Computed values

crystal, symmetry, method, result
SnNpInCl6, P-31c, r²SCAN+rVV10, formation energy from the elements -1.66 eV atom⁻¹
InCo4Mg, F-43m, DFT (r2SCAN), magnetic moment on the magnesium atom -0.10 μ_B; magnetic moment on the cobalt atom 1.93 μ_B; magnetic moment on the indium atom -0.03 μ_B
Cu4Mg3Y2, C2/m, DFT (r2SCAN), width of the hyperbolic region 0.00 eV; average interband contribution to Im(ε) in the 800–2500 nm range 41
Zr3S, I-4, DFT (r2SCAN), "CIELAB lightness 80; colour parameter a* 0.00; CIE b* 2; CIE 1976 a,b chroma 2"
Cu3RbSe2, P-3m1, r²SCAN+rVV10, formation energy from the elements -0.47 eV atom⁻¹
MnNa2RbH6, P2_1/c, r²SCAN shifted to the HSE06 gap, computed absorption onset relative to the band gap 0.15 eV; direct absorption onset at α = 10 μm⁻¹ 5.60 eV; absorption coefficient at 589 nm from direct transitions 0.00 per μm; ideal solar cell efficiency for a 0.5 μm thick absorber with direct absorption only 6.3 %
AgPuBr5, C2/c, r²SCAN+rVV10, total magnetic moment per atom 0.57 μB/atom
C12H10Cl2N6O8, P-1, r²SCAN+rVV10, 2p-projected electron count per C site in the occupied bands 2.6; C 2p-band center vs. VBM (occupied states) -5.58 eV; 1s-projected electron count per H site in the occupied bands 0.6; H 1s-band center vs. VBM (occupied states) -6.62 eV; 2p-projected electron count per O site in the occupied bands 4.7; O 2p-band center vs. VBM (occupied states) -3.46 eV
1:2 ordered perovskite Ta2CaBa3O9, -, DFT (r2SCAN), average QTAIM atomic volume of Ba 22.7 Å^3; average QTAIM atomic volume of Ca 10.7 Å^3; average QTAIM atomic volume of Ta 9.0 Å^3; average QTAIM atomic volume of O 13.8 Å^3
GaCo5Sc12, Immm, DFT (r2SCAN), g(E_F) 0.56 per eV per atom
ZnIrTiSc, F-43m, DFT (r2SCAN), interband part of Im ε(ω) at a photon energy of 3 eV 13; interband part of Im ε(ω) at a photon energy of 5 eV 12
LuFr3F6, I4/m, r²SCAN shifted to the HSE06 gap + spin-orbit coupling, direct absorption onset at α = 1 μm⁻¹ 7.95 eV; computed absorption onset relative to the band gap 1.35 eV; direct absorption onset at α = 10 μm⁻¹ 9.34 eV; absorption coefficient at 589 nm from direct transitions 0.00 per μm; ideal solar cell efficiency for a 0.5 μm thick absorber with direct absorption only 0.0 %
Sc5Mg2Co2Pd, P4/mbm, DFT (r2SCAN), magnitude of the Co quadrupole coupling constant 56.1 MHz; max. NQR freq. (Co) 11.4 MHz; V_zz at the Pd nucleus -3.06 ×10²¹ V/m²; asymmetry parameter of the electric field gradient at Pd 0.00; magnitude of the Pd quadrupole coupling constant 48.8 MHz; max. NQR freq. (Pd) 14.6 MHz
HfTi2C3, Immm, DFT (r2SCAN), formation energy from the elements -0.97 eV atom⁻¹
URbOBr4, C2/m, r²SCAN+rVV10, valence-band separation E_v1 − E_v2 within the VBM spin channel 0.64 eV
Co3MgB2, P6_422, DFT (r2SCAN), shear modulus 87.5 GPa; Young's modulus E 229 GPa; transverse contraction ratio 0.31; D_calc 6.27 g/cm³; hydrostatic bulk modulus 197 GPa; universal elastic anisotropy (A_U) 1.3
Ga3Ir2Ti3, P-62m, DFT (r2SCAN), bare intraband plasma frequency ħω_p 2.22 eV; minimum Drude plasma frequency over polarization directions 1.82 eV; lowest bulk plasmon energy 14.99 eV; plasmonic quality factor −ε_1/ε_2 at 633 nm 0.14; solar absorptivity of the opaque material 39 %; fraction of daylight transmitted by a 10-nm-thick film 18 %
Na2CsBSe3, Pmmn, r²SCAN + spin-orbit coupling, r2SCAN band gap with spin-orbit coupling 2.31 eV
Y3Te4, C2/m, r²SCAN+rVV10, width of the hyperbolic region 0.00 eV; average interband contribution to Im(ε) in the 800–2500 nm range 1.8
GaFe3Nb2, P6_3/mmc, DFT (r2SCAN), g(E_F) 0.98 per eV per atom
GeH2At2, C2/m, hybrid DFT (HSE06), "computed smallest direct band-gap energy E_g,dir 2.55 eV; bandgap calculated with spin–orbit coupling (SOC) 1.51 eV; computed smallest same-k valence-to-conduction gap with SOC 1.81 eV"
AgSrTeBr, R-3m, r²SCAN+rVV10 shifted to the HSE06 gap, computed absorption onset relative to the band gap 0.04 eV; direct absorption onset at α = 10 μm⁻¹ 3.24 eV; absorption coefficient at 589 nm from direct transitions 0.00 per μm; ideal solar cell efficiency for a 0.5 μm thick absorber with direct absorption only 11.3 %
InPd9Ti2, P4/mmm, DFT (r2SCAN), real part ε_1 of the complex permittivity for 633 nm light -4.7; imaginary permittivity ε″ at 633 nm 44
MgTiMoP3O12, R3c, r²SCAN+U, formation energy from the elements -2.67 eV atom⁻¹